Compound	Case	Theory	Remark	log10(k/s⁻¹) from the adsorbed state at 250 °C
amorphous SiO2 with 4.1 OH per nm²	reaction [C5H9O2]* + HfCl4 → Cl* + [C5H9O2]HfCl3 at a full inhibitor layer of pivalic acid (bound by tBuCOOH + OH* → C5H9O2* + H2O; 2.8 per nm²), 1.45 nm² cell, gas at 10 Pa	transition-state theory on ωB97M-V//r²SCAN+rVV10	not checked against measurements; a higher saddle may lie on the way; one patch of a glass that a learned potential made; the slab has a lower form; with estimated vibrations	-0.2